Formula	Space group	Theory	Result
SrCuScTeS2	Cmcm	DFT-HSE06	calculated E_gap 1.00 eV
Ra3SrSn2O6	P-3m1	DFT-r2SCAN	mean Bader atomic volume of radium 29.3 Å3; mean Bader atomic volume of strontium 15.2 Å3; mean Bader atomic volume of tin 26.3 Å3; mean Bader atomic volume of oxygen 16.3 Å3
Mg2Pt5In	Pbam	DFT-r2SCAN	absorptive part ε_2 of the interband dielectric function averaged from 800 to 2500 nm 39
Ca2PdPt3Ge4	P-4m2	DFT-r2SCAN	free-carrier plasma energy without interband screening 4.73 eV; lowest bare plasma energy over all polarisations 2.59 eV; lowest plasmon excitation energy 14.99 eV; −Re(ε)/Im(ε) at a wavelength of 633 nm 0.92; solar absorptance of an opaque sample 34 %; daylight transmittance of a 10 nm film 39 %
CoNi9Ge2	P4/mmm	DFT-r2SCAN	volume-specific absorption cross-section σ_abs/V of a small sphere in H₂O (400–700 nm) 15 μm²/μm³; volume-specific absorption cross-section σ_abs/V of a small sphere in H₂O (700–1350 nm) 2.7 μm²/μm³
La3ZnIn	Cmcm	DFT-r2SCAN	μ_Zn -0.04 Bohr magnetons
ZrVO4	Cmmm	DFT-HSE06	calculated E_gap 2.56 eV
AlSbO3	P2_12_12_1	r²SCAN+rVV10	mean Bader charge on aluminum atoms 2.57 e; mean Bader charge on antimony atoms 1.98 e; mean Bader charge on oxygen atoms -1.52 e
Ti2Cr3Fe	R-3m	DFT-r2SCAN	real part of the dielectric function at 633 nm 0.79; imaginary part of the dielectric function at 633 nm 37
Ga4SnO8	C2/m	DFT-r2SCAN	hole effective mass at 14° from the normal to the ab plane 2.5 m₀; m_h* (∥ b) 5.3 m₀; effective mass of holes at 14° to the a-axis 14 m₀
PdAu5Zn6	Immm	DFT-r2SCAN	volume 15.3 Å3/atom
SrCu2Ge	P6_3/mmc	DFT-r2SCAN	450 nm reflectance 44 %; 550 nm reflectance 48 %; 633 nm reflectance 58 %; 650 nm reflectance 59 %
Ba2HfMoO6	I4/mmm	r²SCAN+U	formation energy from the elements -3.19 eV/atom
K2Tl2IrO6	C2/m	DFT-r2SCAN	unsigned on-site spin magnetic moment (Ir, w/ SOC) 0.44 Bohr magnetons; net spin moment with SOC 0.87 μB per formula unit
Zn2P2Se6	C2/m	r²SCAN+rVV10	calculated E_gap 1.63 eV
Nb2NiRh	I4/mmm	DFT-r2SCAN	450 nm reflectance 57 %; 550 nm reflectance 67 %; 633 nm reflectance 69 %; 650 nm reflectance 69 %